Calculated properties

We ran hybrid DFT (HSE06) on dizirconium carbide (Zr₂C) in P3̄m1 and found that its computed Eg is 0.00 eV.
We ran hybrid DFT (HSE06) on a slab model of the (100) surface of CoIr₃ (about 8 Å thick, with Fe for the outermost Co) and found that its computed Eg is 0.00 eV.
In experiments on ZrS3 (P21/m), the optical gap is 2.08 eV (ZrSe3 type, single crystal, indirect exciton gap, E perpendicular to b, optical absorption). When ZrS3 in P21/m is calculated with HISS, the computed Eg is 2.37 eV.
We ran DFT (r2SCAN) on a (0 0 1)-oriented SnPd₈Pt₂ surface in C2/m (11.9 Å film) and found that its computed Eg is 0.00 eV.
When a (1 0 0)-oriented GaCu₂La₂ surface in Immm (4.3 Å film) is calculated with DFT (PBEsol), the computed Eg is 0.00 eV.
We ran HSE12+SOC on a (1 1 0)-oriented NbTi₂CN₂ surface in I4mm (4.3 Å film) and found that its computed Eg is 0.00 eV.
When Ra2NaAg3Si2S8 in P2 is calculated with hybrid DFT (HSE06), the computed Eg is 2.50 eV.
Measurements on AuIn2 (Fm-3m) find a band gap of 0 eV (a metal, no gap). When AuIn2 in Fm-3m is calculated with hybrid DFT (HSE06), the computed Eg is 0.00 eV.